Q: What does DFT-r2SCAN give for SbRuO3 (Pm-3m, cubic)?
A: The calculated band gap is 0.00 eV.